When F on O's site next to interstitial F in α-quartz SiO2 [P3221] (charge -1, spin 1/2, about C1 symmetry, nucleus: O with 2 Si at 1.60 to 1.65 Å, 1.65 Å from the atom with the most spin) is calculated with PBEsol on HSE06 geometries (remark: this charge is never the stable one), the isotropic ¹⁷O hyperfine coupling a is -58.7 MHz, the axial ¹⁷O hyperfine coupling b (A∥ = a + 2b) is -15.4 MHz, the quadrupole coupling eQVzz/h of ¹⁷O is -4.30 MHz and the net spin on the atom (in its Voronoi cell) is 0.098 electrons.